First-principles data

## Al₃CuNiPt(110) surface (space group P4mm, no. 99), 4.2 Å thick film
SevenNet-l3i5 (machine-learned potential) results
E_surf: 1.1 J m-2